Simulation summary

amorphous InGaZnO4 (cooled at 270 K/ps), O atom (bonded to 1 In, 1 Ga and 1 Zn; 3.10 Å from the defect) at an O vacancy holding one H (charge +1; as H on metal; the missing O was bonded to 2 In, 1 Ga and 1 Zn; nearest metals Ga at 1.8 Å, Zn at 2.2 Å, In at 2.6 Å, In at 2.8 Å and Ga at 3.3 Å) by HSE06 on r2SCAN geometries (remark: such values missed their lab check; a learned potential made the glass) -> ¹⁷O QCC (C_Q) 5.89 MHz
amorphous mixed oxide of indium, gallium and zinc in the atomic proportions 2:2:1, O atom (bonded to 2 In and 1 Ga at 1.94 to 2.20 Å), undefected host, quenched structure no. 8 by r2SCAN with semicore states (remark: such values missed their lab check; a learned potential made the glass) -> ¹⁷O QCC (C_Q) 4.53 MHz
amorphous In-Zn oxide (In:Zn = 2:1), O atom (bonded to 3 In at 2.10 to 2.15 Å), defect-free, quenched sample 1 by r2SCAN with semicore states (remark: such values missed their lab check; a learned potential made the glass) -> ¹⁷O QCC (C_Q) 5.02 MHz
amorphous mixed oxide of indium, gallium and zinc in the atomic proportions 3:1:1, O atom (bonded to 3 In and 1 Zn; 3.68 Å from the defect) at an O vacancy (charge +2; the missing O was bonded to 2 In and 2 Zn; nearest metals Zn at 2.2 Å, In at 2.4 Å, In at 2.5 Å, Zn at 2.7 Å and Ga at 3.4 Å) by r²SCAN (remark: such values missed their lab check; a learned potential made the glass) -> ¹⁷O QCC (C_Q) -3.10 MHz, electric field gradient asymmetry parameter 0.65
amorphous mixed oxide of indium, gallium and zinc in the atomic proportions 2:1:1, O atom (neighbours Ga at 1.82 Å (which has 4 O), In at 2.13 Å (6 O), In at 2.31 Å (5 O); 2.36 Å from the defect) at an O vacancy (charge 0; the missing O was bonded to 2 Ga and 1 Zn; nearest metals Ga at 1.4 Å, Ga at 1.5 Å, Zn at 2.1 Å, Ga at 2.8 Å and Ga at 3.7 Å) by HSE06 on r2SCAN geometries (remark: such values missed their lab check; a learned potential made the glass) -> ¹⁷O QCC (C_Q) -3.43 MHz, electric field gradient asymmetry parameter 0.44
amorphous In-Ga mixed oxide with a molar In-to-Ga ratio of 3:1, O atom (bonded to 2 In and 2 Ga; 3.43 Å from the defect) at interstitial H (charge -1; as a hydroxyl; nearest metals In at 2.6 Å, In at 2.7 Å, In at 2.8 Å, In at 2.9 Å and In at 3.1 Å) by r²SCAN (remark: such values missed their lab check; a learned potential made the glass; it may ionize in a larger cell; metals trap two of the electrons, and in HSE06 such forms are almost never as stable as charge +1) -> ¹⁷O QCC (C_Q) 2.96 MHz, electric field gradient asymmetry parameter 0.77
amorphous In-Ga-Zn oxide (In:Ga:Zn = 1:1:4), O atom (bonded to 1 Ga and 2 Zn; to 1 In, 1 Ga and 2 Zn without the defect; 2.44 Å from the defect) at an O vacancy (charge +2; the missing O was bonded to 4 Zn; nearest metals Zn at 2.0 Å, Zn at 2.1 Å, Zn at 2.2 Å, Zn at 2.8 Å and Zn at 3.3 Å) by r²SCAN (remark: such values missed their lab check; a learned potential made the glass) -> ¹⁷O QCC (C_Q) 3.97 MHz, electric field gradient asymmetry parameter 0.15
amorphous In-Zn mixed oxide with a molar In-to-Zn ratio of 1:5, O atom (bonded to 1 In and 3 Zn; 2.60 Å from the defect) at interstitial H (charge -1; as a hydroxyl; nearest metals Zn at 2.3 Å, Zn at 2.3 Å, In at 2.5 Å, Zn at 2.6 Å and Zn at 2.6 Å) by LAK on r2SCAN geometries (remark: such values missed their lab check; a learned potential made the glass; it may ionize in a larger cell; metals trap two of the electrons, and in HSE06 such forms are almost never as stable as charge +1; includes a lasting rearrangement of the glass; the sign means little, as η is near 1) -> ¹⁷O QCC (C_Q) -2.68 MHz
amorphous-phase In2O3, O atom (bonded to 3 In; 2.80 Å from the defect) at interstitial H (charge +1; as a hydroxyl; nearest metals In at 2.6 Å, In at 2.8 Å, In at 2.9 Å, In at 3.2 Å and In at 3.3 Å) by r²SCAN (remark: such values missed their lab check; a learned potential made the glass) -> ¹⁷O QCC (C_Q) 5.49 MHz, electric field gradient asymmetry parameter 0.42
amorphous mixed oxide of indium, gallium and zinc in the atomic proportions 5:1:6, O atom (bonded to 2 In and 2 Zn; 3.64 Å from the defect) (the lower in coupling of 2 such) at an O vacancy holding one H (charge -1; as H on metal; the missing O was bonded to 1 In, 1 Ga and 1 Zn; nearest metals In at 1.7 Å, In at 2.0 Å, In at 2.3 Å, Zn at 2.3 Å and Zn at 3.7 Å) by LAK on r2SCAN geometries (remark: such values missed their lab check; a learned potential made the glass; the structure isn't a minimum in HSE06; metals trap two of the electrons, and in HSE06 such forms are almost never as stable as charge +1) -> ¹⁷O QCC (C_Q) -3.16 MHz
amorphous mixed oxide of indium, gallium and zinc in the atomic proportions 5:1:3, O atom (neighbours Zn at 1.95 Å (which has 4 O), In at 2.14 Å (6 O), In at 2.17 Å (5 O), In at 2.19 Å (6 O); 2.89 Å from the defect) at an O vacancy holding two H (charge 0; as two H on metals; the missing O was bonded to 2 In and 1 Zn; nearest metals In at 2.1 Å, In at 2.1 Å, Zn at 2.2 Å, In at 3.2 Å and Zn at 3.2 Å) by r²SCAN (remark: such values missed their lab check; a learned potential made the glass) -> ¹⁷O QCC (C_Q) -1.80 MHz, electric field gradient asymmetry parameter 0.68
amorphous mixed oxide of indium, gallium and zinc in the atomic proportions 1:3:2, O atom (bonded to 3 In and 1 Zn at 1.94 to 2.25 Å), undefected host, quenched structure no. 3 by r2SCAN with semicore states (remark: such values missed their lab check; a learned potential made the glass) -> ¹⁷O QCC (C_Q) 1.83 MHz
amorphous Ga-Zn mixed oxide with a molar Ga-to-Zn ratio of 5:1, O atom (bonded to 2 Ga and 1 Zn; 2.78 Å from the defect) at an O vacancy holding one H (charge -1; as H on metal; the missing O was bonded to 2 Ga and 2 Zn; nearest metals Ga at 1.4 Å, Ga at 1.7 Å, Ga at 2.1 Å, Ga at 3.0 Å and Ga at 3.6 Å) by LAK on r2SCAN geometries (remark: such values missed their lab check; a learned potential made the glass; metals trap two of the electrons, and in HSE06 such forms are almost never as stable as charge +1) -> ¹⁷O QCC (C_Q) 3.70 MHz
amorphous Ga-Zn mixed oxide with a molar Ga-to-Zn ratio of 1:5, O atom (neighbours Ga at 1.77 Å (which has 3 O), Zn at 1.96 Å (4 O), Zn at 2.02 Å (4 O); 1.86 Å from the defect) at an O vacancy (charge +2; the missing O was bonded to 1 Ga and 2 Zn; nearest metals Zn at 2.0 Å, Ga at 2.0 Å, Zn at 2.5 Å, Zn at 3.2 Å and Ga at 3.2 Å) by LAK on r2SCAN geometries (remark: such values missed their lab check; a learned potential made the glass) -> ¹⁷O QCC (C_Q) 4.89 MHz, electric field gradient asymmetry parameter 0.43
amorphous In-Zn mixed oxide with a molar In-to-Zn ratio of 1:1, O atom (bonded to 1 In and 3 Zn; 2.67 Å from the defect) at interstitial H (charge -1; as H on metal; nearest metals Zn at 1.7 Å, In at 1.8 Å, Zn at 2.7 Å, Zn at 2.8 Å and Zn at 2.8 Å) by HSE06 on r2SCAN geometries (remark: such values missed their lab check; a learned potential made the glass; usually not the lowest form at this charge) -> ¹⁷O QCC (C_Q) 2.63 MHz
amorphous mixed oxide of indium, gallium and zinc in the atomic proportions 4:2:3, O atom (bonded to 2 In and 2 Zn; 3.08 Å from the defect) at an O vacancy holding one H (charge -1; as H on metal; the missing O was bonded to 3 In and 1 Zn; nearest metals In at 1.9 Å, In at 2.2 Å, In at 2.2 Å, In at 2.4 Å and Zn at 2.9 Å) by LAK on r2SCAN geometries (remark: such values missed their lab check; a learned potential made the glass; it may ionize in a larger cell; metals trap two of the electrons, and in HSE06 such forms are almost never as stable as charge +1) -> ¹⁷O QCC (C_Q) 2.92 MHz
amorphous mixed oxide of indium, gallium and zinc in the atomic proportions 10:1:1, O atom (bonded to 4 In; 3.49 Å from the defect) at interstitial H (charge +1; as a hydroxyl; nearest metals Zn at 2.4 Å, In at 2.6 Å, Ga at 2.6 Å, In at 2.7 Å and In at 2.8 Å) by r²SCAN (remark: such values missed their lab check; a learned potential made the glass) -> ¹⁷O QCC (C_Q) 2.42 MHz, electric field gradient asymmetry parameter 0.71
amorphous mixed oxide of indium, gallium and zinc in the atomic proportions 3:1:2, O atom (bonded to 1 In, 1 Ga and 2 Zn; 3.16 Å from the defect) at an O vacancy (charge +2; the missing O was bonded to 3 In and 1 Zn; nearest metals Zn at 1.9 Å, In at 1.9 Å, In at 2.6 Å, In at 2.9 Å and In at 3.0 Å) by r²SCAN (remark: such values missed their lab check; a learned potential made the glass) -> ¹⁷O QCC (C_Q) -3.36 MHz, electric field gradient asymmetry parameter 0.76
amorphous Ga2O3, O atom (bonded to 3 Ga; 3.15 Å from the defect) at an O vacancy (charge 0; the missing O was bonded to 3 Ga; nearest metals Ga at 1.7 Å, Ga at 1.9 Å, Ga at 3.1 Å, Ga at 3.2 Å and Ga at 3.7 Å) by HSE06 on r2SCAN geometries (remark: such values missed their lab check; a learned potential made the glass; includes a lasting rearrangement of the glass) -> ¹⁷O QCC (C_Q) 6.61 MHz